Crystal & Symmetry & Case & Theory & Remark & ΔE$_{sub}$ [eV] \\
\hline
Lu$_3$TlC & Pm$\bar{3}$m & Sr$_{Lu}$ center, 1 of 24 replaced & r2SCAN+SOC & - & 1.98 \\
In$_2$ZrSe$_3$ & P2$_1$/m & As$_{Se}$ center (3-fold site), 1 of 12 replaced & HSE06 & doubtful: it includes the strain energy of another functional's geometry & 1.47 \\
PtGaGe & F$\bar{4}$3m & Au$_{Pt}$ center, 1 of 8 replaced & PET-OMat-S (machine-learned potential) & - & 1.07 \\
Y$_4$As$_3$Te & P6$_3$/mmc & Cl$_{Te}$ center, 1 of 6 replaced & r2SCAN & - & 0.23 \\